First-principles data

At the r²SCAN+SOC level, the (100) face of Y2Pt6Si [C2/m, #12] (thickness t = 9.3 Å) shows a WF of 4.14 eV. At the DFT-LDA level, the (100) surface of Nb6Mo [C2/m] (5.1 Å film) shows a WF of 3.82 eV. According to optB86b-vdW, the (110) face of AuSn4 [I41/a, #88] (thickness t = 6.6 Å) has a WF of 4.35 eV. According to DFT-LDA, a (110) film of HfPt2Au (about 12 Å thick) has a WF of 5.14 eV. At the r2SCAN meta-GGA level, the (100) face of VZnGa2 [I-4m2, #119] (thickness t = 7.3 Å) (remark: doubtful: the cells may differ in a second way, such as a distortion that only some of them made, so their differences needn't come from the stated change) shows a WF of 4.34 eV. At the r2SCAN meta-GGA level, the (100) face of Ti2Mo3 [C2/m, #12] (thickness t = 12.7 Å) shows a WF of 3.46 eV. At the DFT-LDA level, the (100) face of HfTaC2 [P4/nmm, #129] (thickness t = 9.6 Å) shows a WF of 4.10 eV. At the DFT-LDA level, the (110) face of Li2CdGe [Fm-3m, #225] (thickness t = 4.5 Å) shows a WF of 3.69 eV. At the r2SCAN meta-GGA level, the (001) face of Zr2TiN2 [C2/m, #12] (thickness t = 11.3 Å) shows a WF of 3.07 eV. At the HSE06 hybrid DFT level, the (010) face of Pt5Cu7 [C2/m, #12] (thickness t = 8.1 Å) shows a WF of 4.69 eV. At the HSE12s+SOC level, the (101) face of NbRh [P4/mmm, #123] (thickness t = 4.6 Å) (remark: doubtful: the cells may differ in a second way, such as a distortion that only some of them made, so their differences needn't come from the stated change) shows a WF of 4.58 eV. According to r2SCAN meta-GGA, the (100) face of YPd2Zn4 [P42/mnm, #136] (thickness t = 11.0 Å) has a WF of 4.11 eV. According to HSE06 hybrid DFT, the (010) face of UMoC2 [Pnma, #62] (thickness t = 7.9 Å) has a WF of 3.32 eV. At the TM level, a (110) surface slab of Sc4Ru3Si (thickness ≈ 9 Å, indices referred to the ordered cell) shows a WF of 4.17 eV. According to HISS, the (110) surface of Hf2CrRh [P4/mmm] (9.0 Å film) has a WF of 4.08 eV. At the TM level, the (100) surface of IrCuZnGa [I-4m2] (7.6 Å film) shows a WF of 4.49 eV. According to r2SCAN meta-GGA, the (110) face of FeCoAl2 [Fm-3m, #225] (thickness t = 6.0 Å) (remark: doubtful) has a WF of 4.71 eV. At the r²SCAN+SOC level, the (100) surface of VAu3 [P4/nmm] (4.7 Å film) shows a WF of 4.63 eV. According to r2SCAN meta-GGA, the (11-20) face of Rh2Co4Pt [R3m, #160] (thickness t = 5.2 Å) has a WF of 4.51 eV. According to r2SCAN meta-GGA, the (100) face of PdGeBi [C2/m, #12] (thickness t = 8.8 Å) has a WF of 4.32 eV. At the DFT (PBEsol) level, the (11-20) surface of Hf2TiVN4 [R-3m] (6.2 Å film) shows a WF of 3.35 eV. At the vdW-DF-C09 level, the (110) face of MgPd5Ag4 [P4/mmm, #123] (thickness t = 8.9 Å) shows a WF of 4.67 eV. According to DFT (PBEsol), the (101) face of Sr2Ag [I4/mcm, #140] (thickness t = 13.2 Å) has a WF of 2.60 eV. At the HSE06 hybrid DFT level, the (11-20) face of Hf2Ta2C3 [R3m, #160] (thickness t = 6.4 Å) shows a WF of 3.35 eV. According to HSE06 hybrid DFT, the (100) face of NbCoAl [Pnma, #62] (thickness t = 6.0 Å) has a WF of 4.17 eV. At the DFT-LDA level, the (001) face of Mn3Co2 [C2/c, #15] (thickness t = 5.8 Å) (remark: doubtful) shows a WF of 4.45 eV. According to rVV10, a (100) film of PtPdZn4 (about 8 Å thick (on the ordered crystal's own axes), with Cd for the outermost Zn) has a WF of 3.98 eV. According to DFT (PBEsol), the (100) face of Ag2In2Sn [P4/mbm, #127] (thickness t = 12.3 Å) has a WF of 4.18 eV. According to HSE06 hybrid DFT, the (110) face of VInF3 [C2/m, #12] (thickness t = 11.1 Å) has a WF of 3.89 eV. At the r²SCAN+D3(BJ) level, a two-dimensional (2D) nanosheet of VPt4S3Se7 [Cm, #8] (2-layer slab) (remark: doubtful) shows a WF of 5.23 eV. At the HSE03 level, a (110) surface slab of Y3Pt2Ni (approx. thickness: 12 Å, orientation: {110} (parent cubic basis)) shows a WF of 3.21 eV. At the HISS level, a sheet of Nb3WSe8 [Cm] (2 layers) shows a WF of 5.80 eV.